Computed values

HSE06 hybrid DFT predicts that N on B's site next to a vacancy of B in h-BN (space group P63/mmc) (at the measured lattice, charge -2, spin 1/2, about C1 symmetry, nucleus: B with 3 N at 1.43 to 1.47 Å, 2.46 Å from the atom with the most spin) has an e²qQ/h for ¹¹B of 3.47 MHz, a η_Q of 0.25 and a local spin population from Voronoi analysis of 0.005 electrons.